{"formula": "IrO2", "sg": "No. 136", "case": "W dissolved, rich limits set by the pure elements or spontaneous vacancies, ignoring other compounds", "xc": "optB86b-vdW on r²SCAN geometries", "remark": "the same calculation in r2SCAN missed its lab check; this route is in doubt", "equilibrium activation energy Q for diffusion via Ir vacancies in the Ir-rich limit, measured from its lowest-energy site [eV]": 6.52, "O-rich equilibrium activation enthalpy of diffusion via V_Ir, with its most stable site as the zero of energy [eV]": 3.68}